Simulation summary

a-HfO2 with an areal fluorine density of 6.7×10¹⁴ cm⁻², reaction Hf* + 4 F* + 2 Hacac(g) → Hf vacancy + HfF2(acac)2(g) + 2 HF(g) at a top Hf atom (originally bonded to 5 F and 1 O), 1.19 nm² supercell / HSE06-D3(BJ)//r²SCAN+rVV10 (remark: r2SCAN+rVV10 missed its lab check on which materials etch; one patch of a glass that a learned potential made; the surface is metastable, as it has a lower form) / overall reaction energy, normalised to the number of atoms removed: 3.43 eV
β-ZrF4 (100) facet, reaction Zr* + 4 F* + 3 CF3COOH(g) → Zr vacancy + ZrF(CF3COO)3(g) + 3 HF(g) at a top Zr atom (originally bonded to 6 F), 1.54 nm² supercell / HSE06-D3(BJ)//r²SCAN+rVV10 (remark: r2SCAN+rVV10 missed its lab check on which materials etch) / overall reaction energy, normalised to the number of atoms removed: 3.74 eV